Simulation summary

1. hexagonal BN, O-for-N substitution adjacent to a B-site vacancy (O_N–V_B), at the measured lattice, charge -1, spin 1/2, about C2v symmetry, nucleus: N with 3 B at 1.43 to 1.47 Å, 2.47 Å from the atom with the most spin, mean of 2 alike: DD-PBE0 on HSE06 geometries a_iso(¹⁴N) 7.31 MHz, ¹⁴N anisotropic hyperfine constant b (A∥ = a + 2b) 1.19 MHz, ¹⁴N quadrupole coupling constant e²qQ/h -0.06 MHz, spin-up minus spin-down electron count in the atom's Voronoi cell 0.018 electrons
2. wurtzite AlN (space group P6_3mc), Hf-for-Al substitution adjacent to H in an interstitial position (Hf_Al–H_i), charge +1, spin 1/2, about Cs symmetry, nucleus: N with 4 Al at 1.89 to 1.90 Å, 2.29 Å from the atom with the most spin: r2SCAN on HSE06 geometries (remark: this charge is never the stable one; in a test radical the isotropic part was over 25% off the all-electron value) a_iso(¹⁴N) 9.79 MHz, ¹⁴N anisotropic hyperfine constant b (A∥ = a + 2b) 3.79 MHz
3. wurtzite GaN, Li-for-Ga substitution adjacent to H in an interstitial position (Li_Ga–H_i), charge 0, spin 1/2, about Cs symmetry, nucleus: N with 3 Ga at 1.94 to 1.98 Å and 1 Li at 2.12 Å, with the most spin: PBEsol on HSE06 geometries a_iso(¹⁴N) 11.2 MHz, ¹⁴N anisotropic hyperfine constant b (A∥ = a + 2b) 19.0 MHz, ¹⁴N quadrupole coupling constant e²qQ/h 1.16 MHz, spin-up minus spin-down electron count in the atom's Voronoi cell 0.411 electrons